DFT results

Calculations on a top Ti atom (originally bonded to 4 O and 2 F) carrying 4 CH3 (the surface has 4 F fewer) on fluorinated anatase TiO₂(101) at an F density of 10.3 per nm² (surface unit cell of 1.16 nm²) with r²SCAN+rVV10 (remark: a state may be metastable) yield a Bader partial charge on the titanium atom of 1.99 e, a total Bader charge on the ligands of -1.67 e, an outward relaxation of the Ti atom of 1.82 Å, a shortest surface bond of the Ti atom of 1.97 Å and a number of bonds still linking the Ti atom to the surface of 1.
Calculations on a Ti interstitial in cubic aluminum phosphide with r²SCAN yield a Bader charge of the Ti atom in charge state +4 of 1.55 e, a Bader charge of the Ti atom in charge state +3 of 1.42 e, a Bader charge of the Ti atom in charge state +2 of 1.18 e and a Bader charge of the Ti atom in charge state +1 of 0.95 e.
With r²SCAN, we obtain for a Ti-on-Ga substitution in α-gallium oxide (space group R3̄c) a Bader charge of the Ti atom in charge state +1 of 2.35 e.
Calculations on a Ti interstitial in rhombohedral perovskite lanthanum aluminate with r²SCAN (remark: the guest may have taken a host atom's site) yield a Bader charge of the Ti atom in charge state +4 of 2.26 e.
Calculations on interstitial Ti in B-Nb2O5 (space group C2/c) with r²SCAN (remark: this charge state isn't settled) yield a Bader charge of the Ti atom in charge state +2 of 2.16 e.
Calculations on Ti_Mo in free-standing monolayer 2H-MoS₂ with HSE (remark: such sites, shapes and spins missed their lab check) yield a net atomic charge of Ti from Bader analysis, charge state -1 of 1.71 e, a net spin polarization N_↑ − N_↓ in the -2 charge state of 0.0 Bohr magnetons, a distance from Ti to the nearest S atom, charge state q = -2 of 2.39 Å and a net atomic charge of Ti from Bader analysis, charge state -2 of 1.70 e.
Calculations on a Ti interstitial in HZO (HfZrO₄) (space group P2₁) (atomically ordered alloy) with r²SCAN (remark: this charge state isn't settled) yield a Bader charge of the Ti atom in charge state +4 of 2.26 e, a Bader charge of the Ti atom in charge state +3 of 1.97 e, a Bader charge of the Ti atom in charge state +2 of 1.65 e, a Bader charge of the Ti atom in charge state +1 of 1.46 e and a Bader charge of the Ti atom in charge state 0 of 1.21 e.
Calculations on a Ti interstitial in hafnium oxide (HfO₂) (space group Pca2₁) with r²SCAN yield a Bader charge of the Ti atom in charge state +4 of 2.25 e, a Bader charge of the Ti atom in charge state +3 of 1.95 e, a Bader charge of the Ti atom in charge state +2 of 1.62 e, a Bader charge of the Ti atom in charge state +1 of 1.38 e, a Bader charge of the Ti atom in charge state 0 of 1.13 e and a Bader charge of the Ti atom in charge state -2 of 0.92 e.
Calculations on Ti on Ta's site in ferroelectric LiTaO3 (space group R3c) with r²SCAN (remark: this charge state isn't settled) yield a Bader charge of the Ti atom in charge state +3 of 2.28 e, a Bader charge of the Ti atom in charge state +2 of 2.30 e, a Bader charge of the Ti atom in charge state -1 of 2.36 e and a Bader charge of the Ti atom in charge state -2 of 2.13 e.
Calculations on a Ti-on-Sn substitution in rutile tin dioxide (space group P4₂/mnm) with r²SCAN yield a Bader charge of the Ti atom in charge state 0 of 2.41 e.
Calculations on interstitial Ti in wurtzite CdSe (space group P63mc) with r²SCAN+rVV10 yield a Bader charge of the Ti atom in charge state +3 of 1.60 e and a Bader charge of the Ti atom in charge state +2 of 1.36 e.
Calculations on Ti on Mo's site in free-standing monolayer 2H-MoSe2 with HSE (remark: such sites, shapes and spins missed their lab check) yield a net atomic charge of Ti from Bader analysis, charge state -1 of 1.60 e, a net spin polarization N_↑ − N_↓ in the -2 charge state of 0.0 Bohr magnetons, a distance from Ti to the nearest Se atom, charge state q = -2 of 2.52 Å and a net atomic charge of Ti from Bader analysis, charge state -2 of 1.60 e.
Calculations on interstitial Ti in ScAl7N8 (space group Cm) (an ordered alloy) with r²SCAN (remark: this charge state isn't settled) yield a Bader charge of the Ti atom in charge state 0 of 0.65 e.
With r²SCAN, we obtain for a Ti-on-Y substitution in bixbyite yttrium oxide (at the 8a Wyckoff position with 6 O nearest neighbours, average distance 2.28 Å) (remark: may be far off, from a poor partition) a Bader charge of the Ti atom in charge state +1 of 2.36 e, a Bader charge of the Ti atom in charge state 0 of 2.03 e and a Bader charge of the Ti atom in charge state -1 of 1.62 e.
Calculations on a Ti-on-Si substitution in Ge1 Si3 (space group P4̄m2) (ordered alloy, Wyckoff position 2g with 2 Si and 2 Ge neighbors at an average distance of 2.38 Å) with r²SCAN (remark: may be far off, from a poor partition) yield a Bader charge of the Ti atom in charge state 0 of 1.31 e.
With r²SCAN, we obtain for a Ti interstitial in β-molybdenum disilicide (space group P6₂22) (remark: may be far off, from a poor partition) a Bader charge of the Ti atom in charge state +2 of 0.90 e and a Bader charge of the Ti atom in charge state 0 of 0.64 e.